- Na2Sn2Se5 (sodium tin selenide) in Pbca, #61: DFT (r2SCAN) volume 28.9 Å³/atom
- Mg4ZnS5 (magnesium zinc sulfide) in R3m, #160, temperature: 300, grain: 20, mass of: Zn, mass: 24.3: Boltzmann equation in r2SCAN+rVV10, with Zn's mass set to 24.3 coherence fraction κC/(κP + κC) at room temperature from r2SCAN BTE calculations with one element's mass modified 1.18 %, relative weight of four-phonon processes in the scattering of heat-conducting phonons at room temperature after changing the mass of one atomic species (r2SCAN Boltzmann transport) 11.8 %, Λ50 at room temperature (phonon BTE, r2SCAN, mass of one element changed) 55.3 nm, κL along a at room temperature (BTE, r2SCAN, one element's mass modified) 29.31 W/m·K, phonon thermal conductivity along the b axis at room temperature from r²SCAN Boltzmann transport calculations with the mass of one atomic species modified 29.31 W/m·K, κL along c at room temperature (r2SCAN BTE, mass of one atomic species changed) 23.47 W/m·K
- ZrTiN2 (zirconium titanium nitride) in P4/mmm, #123: DFT (r2SCAN) spread of the SC gap Δ(k) over the FS (r2SCAN, incl. any SOC correction) 47 %, r2SCAN London penetration depth λL in the clean limit, including any SOC correction 37 nm, ξ0 (clean limit, r2SCAN + any SOC correction) 28 nm, product λ⟨ω²⟩ of EPC constant and mean square phonon frequency in r2SCAN, with any SOC correction 1108 meV², α²F-weighted log-average phonon energy from r2SCAN, including any correction for SOC 23.3 meV
- Ti4CN in P21/c, #14: DFT (r2SCAN) mass per unit volume 4.74 g/cm^3, decomposition energy (negative if stable) 0 meV atom⁻¹, cohesive energy 6.29 eV atom⁻¹, total density of states (TDOS) at EF 0.53 per eV per atom